Calculated properties

According to r2SCAN meta-GGA, fluoro-tremolite Mg5Ca2Si8O22F2 has an electric field gradient V_zz at Ca of 4.53 ×10²¹ V/m², a (V_xx − V_yy)/V_zz at the Ca site of 0.93, a Ca NQCC (absolute value) of 4.47 MHz, a Ca NQR frequency ν_NQR (highest line) of 0.868 MHz, an electric field gradient V_zz at F of -2.49 ×10²¹ V/m² and a (V_xx − V_yy)/V_zz at the F site of 0.18.